Calculated properties

At the r²SCAN+rVV10 level, trigonal Nb10Ge7(10-10) [P-31m] (13.4 Å slab) (remark: doubtful: it includes the strain energy of another functional's geometry) shows a γ_surf of 2.25 J m-2.
According to EAM (force field), monoclinic FeCo2(110) [C2/m] (6.8 Å slab) (remark: doubtful: this method may have relaxed the cell to another structure than the given one) has a γ_surf of 2.06 J m-2.
According to HSE06, tetragonal Rh5Zn4Si(110) [P4/mmm] (6.2 Å slab) (remark: doubtful: it includes the strain energy of another functional's geometry) has a γ_surf of 1.84 J m-2.
At the HSE12s level, hexagonal PdNi5(10-10) [P-62m] (15.1 Å slab) (remark: doubtful: it includes the strain energy of another functional's geometry) shows a γ_surf of 0.99 J m-2.
According to PBEsol, tetragonal ScFeC2(100) [P4/nmm] (9.9 Å slab) has a γ_surf of 2.35 J m-2.
At the mBEEF level, tetragonal ScMnSi(100) [P4/nmm] (9.4 Å slab) (remark: doubtful: it includes the strain energy of another functional's geometry) shows a γ_surf of 1.86 J m-2.
At the r²SCAN level, tetragonal Mg2AgAlS4(100) [I-42m] (5.7 Å slab) shows a γ_surf of 0.92 J m-2.
According to HSEsol, tetragonal Fe4Pd4Ni(100) [I4/mmm] (8.0 Å slab) (remark: doubtful: it includes the strain energy of another functional's geometry) has a γ_surf of 1.86 J m-2.
According to vdW-DF2, orthorhombic HfNiSi3(100) [Cmmm] (3.9 Å slab) (remark: doubtful: it includes the strain energy of another functional's geometry) has a γ_surf of 0.90 J m-2.
At the PBEsol level, monoclinic ordered RbCl0.8I0.2(100) [C2/m] (13.7 Å slab) shows a γ_surf of 0.24 J m-2.
At the HSE06 level, cubic WRh3(111) [Pm-3m] (11.0 Å slab) (remark: doubtful: it includes the strain energy of another functional's geometry) shows a γ_surf of 2.43 J m-2.
According to BLYP+D3(BJ), orthorhombic CN(010) [Pnnm] (13.2 Å slab) (remark: doubtful: it includes the strain energy of another functional's geometry) has a γ_surf of 2.32 J m-2.
At the r²SCAN+D3(BJ) level, the (100) surface of Pd4Au3Sn [I4/mmm] (6.3 Å film) (remark: doubtful: it includes the strain energy of another functional's geometry) shows a γ_surf of 1.62 J m-2.
At the HSE06 level, tetragonal Sc2IrO6(001) [P42/mnm] (9.3 Å slab) (remark: doubtful: it includes the strain energy of another functional's geometry) shows a γ_surf of 1.65 J m-2.
At the SevenNet-l3i5+D3(BJ) (machine-learned potential) level, monoclinic CaLaAgTe3(010) [P21/m] (8.7 Å slab) shows a γ_surf of 0.89 J m-2.
At the rev-vdW-DF2 level, monoclinic CoCu2Al4(110) [C2/m] (7.9 Å slab) (remark: doubtful: it includes the strain energy of another functional's geometry) shows a γ_surf of 1.26 J m-2.